Simulation summary

Crystal	Space group	Functional	Hole effective mass at 6° from [11−1] [mₑ]	Hole mass 15° off the a-axis [mₑ]	Hole effective mass at 24° from [111] [mₑ]
triclinic C13H9FO3	P-1, triclinic	r2SCAN+rVV10	2.7	9.1	30